First-principles data

crystal	case	functional	remark	result
interstitial H near the interface of Si3N4 on the polar faces of Al0.25Ga0.75N	5.4 Å into the amorphous Si3N4 from interface 2, the N face, (000-1), of Al0.25Ga0.75N against Si3N4, bonded to 1 N at charge +1, bonded to 1 Si at charge -1	HISS	one site in one model; a metastable level in HSE06; includes a wider rearrangement of the stack; not converged with the cell's size; the same calculation in HSE06 missed its lab check	transition level above valence band of Al0.25Ga0.75N (0/-1) 2.63 eV
threefold-coordinated N with a dangling bond (bonded to three Ga) near SiO2/Al0.25Ga0.75N interfaces on polar Al0.25Ga0.75N faces	distance from interface 2 1.1 Å, within Al0.25Ga0.75N, (000-1) N-face in contact with SiO2	DFT-HSE06	one site in one model; this method failed its lab check on Si and SiC	transition level above valence band of Al0.25Ga0.75N (0/-1) 1.99 eV; transition level below conduction band of Al0.25Ga0.75N (0/-1) 1.73 eV; transition level above valence band of amorphous SiO2 (0/-1) 2.87 eV; transition level below conduction band of amorphous SiO2 (0/-1) 4.60 eV
a Ga dangling bond (backed by three N) with added Cl near the interface of Al2O3 on Al0.25Ga0.75N(0001)	0.8 Å into the Al0.25Ga0.75N from interface 1, the Ga face, (0001), of Al0.25Ga0.75N against Al2O3	TASK	one site in one model; one charge is only metastable; a lower structure may be missing; the same calculation in HSE06 missed its lab check	transition level above valence band of Al0.25Ga0.75N (+1/0) -0.52 eV